{"formula": "(100)-oriented CuAu-ordered GaAs₀.₅P₀.₅ surface", "xc": "r2SCAN+rVV10", "surface energy [J/m^2]": 0.95}
{"formula": "ordered Ga₁.₅Al₀.₅O₃", "sg": "#2", "xc": "r2SCAN+rVV10", "formation energy from the elements [eV atom⁻¹]": -2.45}
{"formula": "Ba7Sb3O2", "sg": "I4/mmm", "xc": "r2SCAN+rVV10", "magnetic moment [μB/atom]": 0.00}
{"formula": "Y₂HfO₅", "sg": "#63", "case": "point defect Beᵢ", "xc": "the study of a defect (r2SCAN, against HSE06's band edges)", "defect formation energy at mid-gap under the most favorable growth conditions [eV]": -1.60, "interstitial formation energy at mid-gap (elemental reference) [eV]": -1.85}
{"formula": "Pr₃Ga₅O₁₂", "sg": "#230", "xc": "HSE", "remark": "4f levels left out", "theoretical E_g (direct) [eV]": 4.88}
{"formula": "La₈Ir₈O₂₃(CO)", "sg": "#1", "case": "spin polarisation off", "xc": "r²SCAN", "volume per atom [Å³/atom]": 12.7}
{"formula": "Hf3GeO8", "sg": "I-42m", "xc": "HSE06 with spin-orbit coupling where it matters, over all directions", "electron band mass [m_0]": 1.40}
{"formula": "ZrTi4N6", "sg": "C2/m", "xc": "r²SCAN", "B_0 [GPa]": 237}
{"formula": "Y₃Ni₆Sn₅", "sg": "#71", "xc": "r²SCAN", "B_0 [GPa]": 111}
{"formula": "(610)-oriented Pt₂Al surface", "sg": "#51", "xc": "r²SCAN", "surface energy [J/m^2]": 1.75}
{"formula": "(041)-oriented CsSmCdSe₃ surface", "sg": "#63", "xc": "r2SCAN+rVV10", "surface energy [J/m^2]": 0.48}
{"formula": "OsSbTe", "sg": "#14", "case": "point defect v_Te (q = 0), in the tellurium-rich limit", "xc": "r2SCAN+rVV10", "formation energy [eV]": 4.85}